Simulation summary

SOGGA gives Te substituting for Ni in LaNiO3 [R-3c] (25% Te) (remark: doubtful) a mean density of states in a window of roughly ±0.4 eV centred on EF of 0.189 states/eV per atom, a degree of spin polarisation around EF of -31.98 %, a net magnetic moment of the simulation cell (spin only) of 2 μB and a highest spin moment of any atom of 1.283 μB.

rev-vdW-DF2 predicts that Ga1 P3 Se4 Y8 [R-3m] has a mean density of states in a window of roughly ±0.4 eV centred on EF of 0.300 states/eV per atom.

SOGGA gives Hf2ZrPd9 [P4/mmm] (remark: doubtful: the average over energy may be far from the value at the Fermi level itself, and can even change the other way) a mean density of states in a window of roughly ±0.4 eV centred on EF of 0.554 states/eV per atom.

optB88-vdW predicts that a neutral Ti interstitial (Ti_{i}) in Ge4 Hf1 Ni2 Ti1 [P4mm] (simulation box of 32 atoms) has a mean density of states in a window of roughly ±0.4 eV centred on EF of 0.652 states/eV per atom.

GGA-PBEsol gives a neutral Ca vacancy in Ca3CoIn3Sn2 [P-62m] (27-atom cell) a mean density of states in a window of roughly ±0.4 eV centred on EF of 0.557 states/eV per atom.

GGA-PBEsol gives Ta on a lattice site (Ta_{Al}) in alpha-aluminium (Ta doping level: 6.25%) a mean density of states in a window of roughly ±0.4 eV centred on EF of 0.455 states/eV per atom.

BEEF-vdW gives a neutral vacancy on the La sublattice (V_{La}) (next to 6 B, 2 La and 12 Ni) in B1 Ga1 La1 Ni3 [P-31m] (simulation box of 36 atoms) a mean density of states in a window of roughly ±0.4 eV centred on EF of 0.485 states/eV per atom.

rVV10 predicts that a Ru substitutional on Nb (Ru_{Nb}) in Au1 Nb1 S3 [P21/m] (substitution level 1/6) has a mean density of states in a window of roughly ±0.4 eV centred on EF of 0.222 states/eV per atom.

MS-B86bl gives Sc4InGaN2 [P-6m2] a mean density of states in a window of roughly ±0.4 eV centred on EF of 0.480 states/eV per atom.

DFT-LDA predicts that a Pb substitutional on Ti (Pb_{Ti}) in Al1 C1 Ti3 [R-3m] (substitution level 1/21) has a mean density of states in a window of roughly ±0.4 eV centred on EF of 0.764 states/eV per atom.

r2SCAN meta-GGA predicts that YCu4Ga [Cmmm] has a mean density of states in a window of roughly ±0.4 eV centred on EF of 0.457 states/eV per atom.

DFT-LDA gives a Si substitutional on Sn (Si_{Sn}) (site 3 of 3) in Ge4 Sn3 [P-1] (substitution level 1/12) a mean density of states in a window of roughly ±0.4 eV centred on EF of 0.074 states/eV per atom.